First-principles data

With LAK on r2SCAN geometries, we obtain for an H atom (neighbours Zn at 1.63 Å (which has 3 O), Ga at 1.74 Å (4 O); nearest O at 2.32 and 2.47 Å) at an O vacancy holding one H (charge -1; as H on metal; the missing O was bonded to 2 Ga and 2 Zn; nearest metals Zn at 1.3 Å, Ga at 1.9 Å, Ga at 2.4 Å, Zn at 2.5 Å and Zn at 2.9 Å) in amorphous In-Ga-Zn-O (In:Ga:Zn = 1:1:4) (remark: such values missed their lab check, which had only other elements; a learned potential made the glass; metals trap two of the electrons, and in HSE06 such forms are almost never as stable as charge +1) a quadrupole coupling C_Q of ²H of 0.065 MHz and a field-gradient asymmetry η of 0.33.

Calculations on the etch step *Ga + *SbH2 + HBr(g) → *Ga-Br + SbH3(g) (HBr turning SbH2 into SbH3; once the site has reacted with 2 HBr) on bare GaSb(110) (1.58 nm² cell) with HSE06-D3(BJ)//r2SCAN+rVV10 (remark: its k-points omit Γ, so the gap may be too wide) yield a calculated gap of the thin slab with its surface states (before the step) of 1.64 eV, a highest occupied level of the slab (before the step, relative to vacuum) of -5.62 eV, a lowest unoccupied level of the slab (before the step, relative to vacuum) of -3.98 eV, a calculated gap of the thin slab with its surface states (after the step, with any gaseous product gone) of 1.61 eV, a highest occupied level of the slab (after the step, with any gaseous product gone, relative to vacuum) of -5.93 eV and a lowest unoccupied level of the slab (after the step, with any gaseous product gone, relative to vacuum) of -4.31 eV.

Calculations on a kink in the A step (close-packed, with a square microfacet) on the (111) surface of Al (space group Fm-3m) (unreconstructed, from the vicinal (15 13 23) surface with kinks 12.8 Å apart and terraces 9.3 Å wide) with RPBE on rescaled PBEsol geometries (remark: the same calculation in r2SCAN+rVV10 missed its lab check; not converged with the slab's thickness or the k-mesh) yield a kink formation energy of 56 meV, a mean distance between thermal kinks (estimated at 25 °C for independent kinks) of 1.5 nm, a mean distance between thermal kinks (estimated at 200 °C for independent kinks) of 0.84 nm and a mean distance between thermal kinks (estimated at 400 °C for independent kinks) of 0.65 nm.

With r2SCAN meta-GGA, we obtain for a Ga atom (bonded to 4 O; 2.53 Å from the defect) at an O vacancy with one H 2.1 Å away (charge -1; as H on metal; the missing O was bonded to 1 In and 2 Ga; the metals nearest to the vacant site are Ga at 1.4 Å, In at 1.7 Å, Ga at 2.5 Å, Ga at 3.4 Å and Ga at 3.4 Å) in amorphous In-Ga-O with In:Ga = 1:1 (remark: not checked against measurements; a learned potential made the glass; the structure isn't a minimum in HSE06; metals trap two of the electrons, and in HSE06 such forms are almost never as stable as charge +1; without the cell's charged background, about 0.2 eV higher per unit of positive charge; with the core hole its sign may differ) an initial-state Ga 1s binding-energy shift (relative to its element's mean in the defect-free film) of -0.01 eV and an initial-state Ga 1s binding-energy shift (relative to the same atom without the defect) of -0.02 eV.

With HSE06 ΔSCF on r2SCAN geometries, we obtain for La on Al's site next to interstitial O in α-Al2O3 (space group R-3c) (charge -2, atom: Al with 6 O at 1.86 to 1.92 Å, 3.3 Å from the defect) (remark: such values missed their lab check, which had only other elements) a core-level Al 2p binding-energy shift (relative to the perfect crystal) of -0.96 eV.

With PBE0-D3(BJ)/SMD//B3LYP-D4, we obtain for the aqueous cleavage of the Ge-Ge bond of GeH3-GeH3 (a cluster model of germanium) by NH2O⁻ (direct mechanism with no adduct intermediate, 3 additional explicit waters, etchant concentration 1 mol/L) (remark: this method missed its lab check; the change with temperature is unreliable; ωB97M-V's barriers for Ge and SiGe are far above those from measured etch rates) a log10 of the Eyring rate per bond in s⁻¹ (80 °C, 1 mol/L of etchant) of -6.1.

With PBEsol on HSE06 geometries, we obtain for substitutional Ru in C (space group #227) (q = +1, S = 1/2, near-D2d symmetry) (remark: another electronic state than HSE06's; not a gapped ground state in this method) a net spin on all the C atoms of 0.69 electrons and a net spin on all the Ru atoms of 0.31 electrons.

With RPBE, we obtain for TaAl$_3$ (space group #139) (D0₂₂, shear on (001) along [010] at 4 GPa confining pressure, other stresses relaxed, stress and strain zeroed at the hydrostatic state) a true shear stress (at 21% shear strain) of 16.7 GPa.

With r2SCAN on HSE06 geometries, we obtain for Mg substituting for Si paired with S substituting for O in alpha-quartz SiO$_2$ (charge -1, spin 1/2, about C1 symmetry, nucleus: S with 1 Si at 2.08 Å and 1 Mg at 2.53 Å, part of the defect and with the most spin) (remark: the isotropic part lacks core polarization) an isotropic ³³S hyperfine coupling a of 54.5 MHz and an axial ³³S hyperfine coupling b (A∥ = a + 2b) of 72.7 MHz.

Calculations on magnesium and tungsten co-doped GaN, hexagonal BN-like polymorph with planarity enforced, 6.25% and 2.08% of cation sites respectively (zero external stress, random alloy modelled by one Ga$_{44}$Mg$_3$WN$_{48}$ SQS) with r2SCAN+rVV10 yield an effective coordination number of N of 3.6 and a mean bond length of N of 1.950 Å.

With HSE06-D3(BJ)//r2SCAN+rVV10 with a ωB97M-V cluster correction, we obtain for the etch step F2(g) → F (on a further H) + F (on the site's own Si), with the surface's Si-Si (the named bond) and Si-H parted, which frees HF, with the surface's Si-Si formed (the first reaction of F2 near the Si-Si back bond of (*Si)(*SiH)2SiF) on slab of Si(110) whose top-layer atoms are each capped with one H (1.25 nm² surface cell) (remark: not checked against measurements) a reaction energy (from the separated reactants to the product) of -6.06 eV.

With rev-vdW-DF2, we obtain for an ordered monolayer of the amine C6H7N (R-NH2 → RNH2*, R = phenyl) on clean rutile GeO$_2$ (110) surface (2.8 × 10¹⁴ molecules/cm², 1 per cell) (remark: this kind of calculation missed its lab check; sensitive to the slab's thickness; such changes were mostly too negative) a change in work function on coating (the step in the vacuum level, with no band bending) of -2.31 eV.

With PBEsol ΔSCF on r2SCAN+rVV10 geometries, we obtain for a Si atom (bonded to 2 H and 2 I) of intact adsorbed SiH2I2 on beta-Si$_3$N$_4$ (0001) (clean surface) (surface coverage 0.67 nm⁻²) (remark: not checked against measurements; the surface is metastable, as it has a lower form; at best metastable, as a reacted form is lower) a core-level Si 2p3/2 binding-energy shift (relative to Si bonded to 2 H and 2 I in gaseous SiH2I2) of -0.26 eV.

Calculations on chlorine-doped c-ZnS (F-43m) (Cl on 6.25% of S sites, 1.6×10²¹ Cl atoms per cm³) (periodic dopants in charge state q = 0, undoped lattice parameters from r2SCAN) with r2SCAN meta-GGA (remark: not checked against measurements) yield a change from spin-orbit coupling in the Fermi level's depth in the band (undoped host with as many electrons in rigid bands) of 0.000 eV.

Calculations on IrCl(CO)$_3$(ads) on (Al,Ir)-terminated IrAl(110) with CH$_3$(ads) already present at 5.9 nm⁻² (surface cell area 1.02 nm²) with r2SCAN+rVV10//rev-vdW-DF2 (remark: the same calculation in rev-vdW-DF2 missed its lab check on clean surfaces) yield an adsorption energy (negative if bound) of -3.22 eV.

Calculations on Rh(acac)(CO)$_2$* → Rh(acac)(CO)* + CO* on Rh(211) with 7.9 O per nm² preadsorbed (1.78 nm² cell, acac: acetylacetonate) with optB88-vdW//rev-vdW-DF2 (remark: the same calculation in rev-vdW-DF2 missed its lab check on clean surfaces' barriers; the surface itself rearranges) yield an activation barrier from the adsorbed reactant of 1.07 eV.